DFT results

According to r²SCAN, the inversion domain boundary of the type IDB* on (10-10) in GaN in P6₃mc (at a hole carrier density n_h of 2×10^20 cm^-3) has an excess volume per unit fault area, ΔV/A of 0.046 Å.